DFT results

Ta₃V₅N₁₀ (space group Cmcm), (112) surface
functional: r²SCAN
surface energy: 1.70 J/m²

NaSrCaGeN3 (space group C2/c), (312) surface
functional: r²SCAN
surface energy: 0.87 J/m²

LiF (space group P6₃/mmc), (0001) surface
functional: r²SCAN
surface energy: 0.36 J/m²
experimental value: LiF (Fm-3m): surface energy = 0.34 J/m² (experimental)

BaRe₂Si₂ (space group Fddd), (111) surface
functional: r²SCAN
surface energy: 0.95 J/m²

Re2RuB6 (space group Cmcm), (021) surface
functional: r²SCAN
surface energy: 3.33 J/m²

Fe₄CoAlSi₄ (space group P4mm), (111) surface
functional: r²SCAN
surface energy: 2.04 J/m²

cubic BAs (space group F-43m), (211) surface
functional: r2SCAN+rVV10
remark: may be polar
surface energy: 2.12 J/m²

Tb₄FeCr₃O₁₂ (space group P2₁/c), (41-1) surface
functional: r2SCAN+rVV10
surface energy: 1.86 J/m²